Calculated properties

PBEsol+D3(BJ) run on MgZn2As2 [P-3m1] (remark: doubtful: the gap is so narrow that the bands may be crossed or inverted) finished: theoretical minimum direct energy gap = 0.910 eV